Calculated properties

| Crystal | Space group | Case | Theory | Remark | Result |
|---|---|---|---|---|---|
| Pd3 Pt2 Zn2 | C2/m | (100) facet, 4.4 Å thin film | DFT-r2SCAN | - | work function 4.8 eV |
| CaY4Pt5 | - | (101) film, about 10 Å thick ({510} on the underlying cubic axes), with Ni for the outermost Pt | DFT-HSE06 | - | average DOS within approximately ±0.2 eV of the Fermi level 0.457 states/eV per atom |
| Ni2 Ru5 | R3̄m | (112̄0) facet, 4.0 Å thin film | DFT-HSE06 | - | work function 4.3 eV |
| NbO (niobium(II) oxide) | - | slab cut parallel to the (110) plane, around 10 angstroms thick, outermost niobium swapped out for tungsten | vdW-DF2 | - | average DOS within approximately ±0.2 eV of the Fermi level 0.649 states/eV per atom |
| C2 Fe1 Sc1 | P4/nmm | (100) facet, 8.3 Å thin film | DFT-r2SCAN | - | mean distance to the closest neighbouring atom 1.757 angstrom; slab thickness between the outermost nuclei 6.834 angstrom; shortest interatomic contact 1.295 angstrom |
| C11b Ti₂Pd | - | Sc_Ti, site fraction 1/18 | optB86b-vdW | doubtful: it includes the strain energy of another functional's geometry | substitution energy E_sub 0.1 eV |
| AgF₂ (argentic fluoride) | Pbcn | (010) facet, 5.3 Å thin film | DFT-PBEsol | - | ionization energy 7.5 eV |
| Hg3 S1 Se2 | Cmc2₁ | - | DFT-PBEsol | - | formation energy from the elements -0.2 eV/atom |
| ordered AgGaS₀.₅Se₁.₅ | C2 | Al_Ga, site fraction 1/8 | DFT-HSE06 | - | calculated max. energy gap near E_F 1.768 eV; calculated energy of the lowest unoccupied state relative to the highest occupied state 1.768 eV |
| Ga1 V2 | - | slab cut parallel to the (110) plane, around 11 angstroms thick, outermost gallium swapped out for germanium | PBEsol+DMFT | - | highest long-lived on-site d-electron moment in the paramagnetic (PM) phase 0.875 μ_B; largest instantaneous d-electron local moment 2.099 μ_B; quasiparticle mass renormalization 1.790 |
| Nb1 Ta5 W6 | Immm | (001) facet, 6.8 Å thin film | DFT-PBEsol | - | work function 4.9 eV |
| ordered Sn₀.₅Si₀.₅O₂ | Cc | - | MACE-MPA-0+D3(BJ) (machine-learned potential) | - | highest Γ-point phonon frequency of the simulation cell 1030 cm⁻¹ |
| ordered CaLaAl₀.₅Ga₀.₅S₄ | Pm | - | DFT-r2SCAN | - | volume per atom 24 Å³ per atom |
| ordered Mg₀.₅Hg₀.₅Te | P3m1 | (112̄0) facet, 6.9 Å thin film | PET-MAD-S 1.6 (machine-learned potential) | - | surface energy 0.3 J/m2 |
| C2 Hf1 Ta3 | P6₃/mmc | neutral Va_C, relative to the pure elements, supercell of 48 atoms | DFT-PBEsol | - | formation enthalpy 1.7 eV |
| I1 K2 O6 Y1 | Fm3̄m | (110) facet, 5.8 Å thin film | r2SCAN+D3(BJ) | - | ionization energy 5.9 eV |
| Au1 Bi2 Zr6 | P31m | Hf_Zr (11-fold site), site fraction 1/18 | DFT-r2SCAN | - | cell length a 7.906 angstrom; cell length c 3.831 angstrom; ⟨d⟩ from the doped site to its 11 NNs 3.238 angstrom; atomic volume change ΔΩ/Ω_0 -0.203 % |
| Ni3 Ta1 | P6₃/mmc | vanadium at the tantalum position, site fraction 1/6 | DFT-PBEsol | - | substitution energy E_sub 0.6 eV |
| YbOs2 | P63/mmc | Sr substituting for Yb, 1 in 12 | DFT-r2SCAN | - | substitution energy E_sub 1.9 eV |
| V1 W7 | P4/mmm | neutral Va_W (site 2 of 4), 32-atom cell, V-rich growth conditions | DFT-PBEsol | - | formation enthalpy 4.1 eV |
| Cu2 Hf1 S3 | P2₁/m | (010) facet, 7.3 Å thin film | DFT-r2SCAN | - | mean distance to the closest neighbouring atom 2.258 angstrom; slab thickness between the outermost nuclei 6.144 angstrom; shortest interatomic contact 2.173 angstrom |
| Fe₃Al (triiron aluminide) | I4/mmm | Ge_Al, site fraction 1/8 | BEEF-vdW | - | average DOS within approximately ±0.4 eV of the Fermi level 0.922 states/eV per atom; spin polarization near E_F -35.15 %; total magnetization of the cell 46.17 μ_B; maximum local spin moment 2.378 μ_B |
| Ca1 I1 Te1 Tl1 | R3m | free-standing 2D crystal, number of layers: 1 | DFT (LDA) | - | cleavage energy 0.3 J/m2 |
| IrAlF6 | R-3 | (10-10) surface, 4.3 Å film | DFT-HSE06 | - | CBM depth below vacuum 5.6 eV |
| Al1 As1 S1 Si1 | P3m1 | - | rVV10 | - | volume per atom 23 Å³ per atom |
| Ti8Si2C3N3 | P-3m1 | - | r2SCAN-L | - | average DOS within approximately ±0.4 eV of the Fermi level 0.335 states/eV per atom |
| Al1 N2 Ti3 | P6₃/mmc | neutral Va_Ti (6-fold site), supercell of 48 atoms | r2SCAN+rVV10 | - | average DOS within approximately ±0.4 eV of the Fermi level 0.431 states/eV per atom |
| Cu1 Pt7 | Fm3̄m | Ge_Cu, site fraction 1/4 | r2SCAN+SOC | - | average DOS within approximately ±0.4 eV of the Fermi level 1.023 states/eV per atom |
| Al1 Hf1 Rh4 Zn2 | P4/mmm | Ag_Rh, site fraction 1/16 | BEEF-vdW | - | substitution energy E_sub 1.7 eV |
| ordered SrAg₂In₁.₅Al₀.₅ | P4̄m2 | - | DFT-HSE06 | - | average DOS within approximately ±0.4 eV of the Fermi level 0.430 states/eV per atom |
| Se8 Sn2 Ta1 Ti1 | P2/m | - | rev-vdW-DF2 | - | formation energy from the elements -0.6 eV/atom |
| MgZnTe2 | Pna21 | (010) surface, 8.9 Å film | DFT-PBEsol | - | ionization energy 5.6 eV |